When monoclinic In2ClI (C2/m) is calculated with GGA-PBEsol, the average distance between Cl and its 5 nearest neighbours is 3.057 Å.